DFT results

- amorphous InGaZnO4, Zn atom (neighbours O at 1.92, 1.94, 1.97 and 2.01 Å; nearest metal Zn at 2.72 Å), defect-free, quenched sample 3: HSE06 ΔSCF on r²SCAN geometries (remark: not checked against measurements; a learned potential made the glass) core-level Zn 2p binding-energy shift (relative to its element's mean in the defect-free film) 0.22 eV